Calculated properties

Task: estimate the optB88-vdW result for rhombohedral BaTiH4 in R-3m.
Answer: calculated E_gap 0.0 eV

Task: estimate the HSE result for TaRu in P4/mmm (+0.5% biaxial strain in the (100) plane).
Answer: calculated E_gap 0.0 eV

Task: estimate the r²SCAN+D4 result for monoclinic C5H5ClIN in P21/m (-2.25% uniaxial strain along [001], other dimensions held).
Answer: calculated E_gap 2.4 eV

Task: estimate the SCAN result for orthorhombic hydrogen iodide in Pnma.
Answer: calculated E_gap 4.2 eV

Task: estimate the HSE result for B20 chromium monogermanide in P213.
Answer: calculated E_gap 0.0 eV

Task: estimate the HISS result for rhombohedral Fe5Co2Pd in R3m.
Answer: calculated E_gap 0.0 eV

Q: What does GGA-PBEsol give for orthorhombic Al2B3As3Sb2 in Imm2 (+3% uniaxial strain along [010])?
A: The calculated E_gap is 0.0 eV.

Task: estimate the HSE06@PBE result for rhombohedral iridium trifluoride in R-3c.
Answer: calculated E_gap 3.0 eV

Q: What does HSE give for trigonal Co5Ge in P-3m1 (at 5 GPa)?
A: The calculated E_gap is 0.0 eV.

Q: What does HSE give for In3Ga2As5 in P4/mmm?
A: The calculated E_gap is 0.0 eV.

Q: What does HSE give for KNaCu2TeSe in P-3m1 (+3.6% shear strain between [11-20] and [1-100])?
A: The calculated E_gap is 0.7 eV.

Q: What does HSE06+D3(BJ) give for C5H11NO2 in P21/c (at 6 GPa)?
A: The calculated E_gap is 7.4 eV.

Task: estimate the HSE result for Sc2MnCdC in P4/mmm (remark: not the ground state; doubtful).
Answer: calculated E_gap 0.0 eV

Task: estimate the HSE result for tetragonal ordered Cd0.4Zn0.6Se in I-4m2.
Answer: calculated E_gap 1.9 eV

Q: What does r²SCAN-L give for orthorhombic IrSeBr in Pmmn (on the lattice of IrSBr) (remark: doubtful: the gap is so narrow that the bands may be crossed or inverted)?
A: The calculated E_gap is 0.0 eV.

Q: What does DFT-LDA give for orthorhombic ordered Ti0.75Hf0.25C in Cmmm (-3% biaxial strain in the (001) plane)?
A: The calculated E_gap is 0.0 eV.